Simulation summary

Within r²SCAN+rVV10, the etch step *CoCl2 + *Cl → CoCl3(g) (the Co is an adatom, and takes Cl from the terrace) on Co(0001) with a terrace Cl coverage of 7.1 nm⁻² (0.84 nm² cell) (remark: not checked against measurements) is found to have a reaction energy (to the adsorbed products, before desorption) of -0.17 eV and a reaction energy (to the adsorbed product in its lowest form found) of -0.49 eV.
the reaction cyclo[CH(SiH2)CHCHCHCH]* → cyclo[CH(SiH)CHCHCHCH]* + H* on Si-terminated C54-TiSi2(111) was studied in optB88-vdW//rev-vdW-DF2 (remark: not checked against measurements), where its reaction energy (each species adsorbed separately) equals -0.24 eV.
the reaction AlH2F* → AlH2* + F* on Al/Ni-terminated NiAl(110) was studied in rev-vdW-DF2 (remark: this method puts whole depositions too far uphill), where its reaction energy (each species adsorbed separately) equals 0.81 eV.
Within rev-vdW-DF2, decomposition of adsorbed CH3C(O)2CC(CH)O to adsorbed CH3C(O)O and adsorbed CHC(C)O on the Ru(10-15) surface (remark: not checked against measurements) is found to have a reaction energy (each species adsorbed separately) of -0.98 eV.
Ta(NH3)Br3* → Ta(HBr)(NH2)Br2* on the N-terminated ε-TaN(10-11) surface was studied in r²SCAN+rVV10//rev-vdW-DF2 (remark: this method puts whole depositions too far uphill), where its reaction energy (each species adsorbed separately) equals 1.61 eV.
Within rev-vdW-DF2, the reaction OH* → H* + O* on Si-terminated Mo5Si3(110) (remark: not checked against measurements) is found to have a reaction energy (each species adsorbed separately) of -0.72 eV.
Within r²SCAN+rVV10, the reaction MoCp2H2 → MoH(C5H5)2* + H* (MoCp2H2 = bis(cyclopentadienyl)dihydridomolybdenum) at a full inhibitor layer of butanethiol (bound by BuSH → C4H9* + S* + ½ H2; 2.7 per nm²) on bare W(110) (1.48 nm² cell) (remark: not checked against measurements; a spectator ligand has slipped on or left its metal; the inhibitors move aside, over an unknown barrier) is found to have a reaction energy (from the separated reactants to the adsorbed products) of -0.59 eV.
Within r²SCAN+rVV10//rev-vdW-DF2, the reaction Al(CH3)F* → Al(CH3)* + F* on Al/Ir-terminated IrAl(110) (remark: this method puts whole depositions too far uphill) is found to have a reaction energy (each species adsorbed separately) of 0.92 eV.